| crystal | symmetry | functional | net magnetic moment μ [μB per atom] |
|---|---|---|---|
| ScZr4Pd5Pt10 | #123 | revTPSS | 0.00 |